Simulation summary

Cs₃H₂F (space group No. 139), (100) surface plane, 6.5 Å thin film by HSEsol → valence band maximum below the vacuum level 3.24 eV
Sr₂NiO₃Cl (space group No. 129), (100) surface plane, 7.6 Å thin film by DFT (r2SCAN) → valence band maximum below the vacuum level 4.93 eV
LiMnF₄ (space group No. 14), (010) surface plane, 9.3 Å thin film by DFT (r2SCAN) → valence band maximum below the vacuum level 7.32 eV
Mg₂BN₂Br (space group No. 15), (010) surface plane, 9.9 Å thin film by DFT (r2SCAN) → valence band maximum below the vacuum level 5.38 eV
BeZnS₂ (space group No. 8), (010) surface plane, 3.6 Å thin film by BEEF-vdW → valence band maximum below the vacuum level 6.72 eV
LiSnS₂ (space group No. 166), (10-10) surface plane, 8.7 Å thin film by optPBE-vdW → valence band maximum below the vacuum level 5.19 eV
antifluorite magnesium germanide, (110) surface plane, 6.7 Å thin film by rSCAN → valence band maximum below the vacuum level 4.20 eV
SrAg₂GeS₄ (space group No. 23), (001) surface plane, 3.8 Å thin film by mBEEF → valence band maximum below the vacuum level 5.90 eV
germanium monoxide (space group No. 31), freestanding sheet, 4L by DFT (LDA) → valence band maximum below the vacuum level 5.06 eV
K4InBr5 (space group I4/m), (001) surface, 13.1 Å film by DFT-PBEsol → valence band maximum below the vacuum level 4.85 eV
PbN3Br (space group Pnma), (010) surface, 6.3 Å film by HISS → valence band maximum below the vacuum level 6.75 eV
AuHS (space group No. 39), freestanding sheet, layer number N = 1 by HSE06+D3 → valence band maximum below the vacuum level 5.37 eV
Mg₂HgZnSe₄ (space group No. 121), (100) surface plane, 11.9 Å thin film by N12 → valence band maximum below the vacuum level 5.40 eV
Rb₂AsOF₅ (space group No. 107), (100) surface plane, 8.9 Å thin film by DFT-PBEsol → valence band maximum below the vacuum level 6.31 eV
β-RbCrCl3 (space group C2/m), (110) surface, 12.0 Å film by DFT (LDA) (remark: not the ground state) → valence band maximum below the vacuum level 3.72 eV
CsCl-type cesium hydride (space group No. 221), (110) surface plane, 13.1 Å thin film by DFT-PBEsol → valence band maximum below the vacuum level 2.81 eV
HgNO₃I (space group No. 62), freestanding sheet, 2L by r²SCAN+D3(BJ) → valence band maximum below the vacuum level 6.85 eV
Pt₃Se₄Te₂, bismuth at the platinum position (next to 3 Se and 3 Te) in a sheet, 1/9 substitution by HISS (remark: doubtful) → valence band maximum below the vacuum level 5.34 eV
Sr₆SeTe₅ (space group No. 12), (010) surface plane, 20.8 Å thin film by DFT-PBEsol → valence band maximum below the vacuum level 4.24 eV
CdSiN2 (space group I-42d), (110) surface, 13.5 Å film by HISS+SOC → valence band maximum below the vacuum level 6.63 eV
ScIn₃AlN₅ (space group No. 44), (100) surface plane, 6.9 Å thin film by DFT (LDA) → valence band maximum below the vacuum level 5.12 eV
Bi₂Si₂O₇ (space group No. 12), (110) surface plane, 5.6 Å thin film by hybrid DFT (HSE06) → valence band maximum below the vacuum level 7.13 eV
SiC (space group Amm2), (010) surface, 12.6 Å film by DFT (r2SCAN) → valence band maximum below the vacuum level 4.34 eV; vs lab value: SiC (cubic, F-43m): ionisation energy = 7 eV (photoemission threshold)
RbMgRhCl₆ (space group No. 149), (11-20) surface plane, 9.4 Å thin film by TM → valence band maximum below the vacuum level 6.60 eV
FeC₆Sn₂N₆ (space group No. 147), freestanding sheet, layer number N = 1 by r²SCAN+D3(BJ) → valence band maximum below the vacuum level 5.72 eV
Ga₄AlP₃Sb₂ (space group No. 8), (010) surface plane, 6.1 Å thin film by DFT-PBEsol → valence band maximum below the vacuum level 5.08 eV
baryte (barium sulfate), (001) surface plane, 10.7 Å thin film by HSE12 → valence band maximum below the vacuum level 8.14 eV
CuC₄N₂H₄Cl₂ (space group No. 12), freestanding sheet, 3L by BEEF-vdW (remark: doubtful: the run may have ended in a false, metastable or unconverged electronic or spin state) → valence band maximum below the vacuum level 5.91 eV
Ca₂MnI₆, freestanding sheet by hybrid DFT (HSE06) → valence band maximum below the vacuum level 7.10 eV
BaV₂CoO₈ (space group No. 147), (10-10) surface plane, 13.4 Å thin film by DFT (r2SCAN) → valence band maximum below the vacuum level 7.28 eV
Cu₂CrSe₄ (space group No. 121), freestanding sheet, 3L by r²SCAN+rVV10 → valence band maximum below the vacuum level 5.14 eV
Zn₃Se₂Te (space group No. 9), (010) surface plane, 6.1 Å thin film by hybrid DFT (HSE06) → valence band maximum below the vacuum level 6.17 eV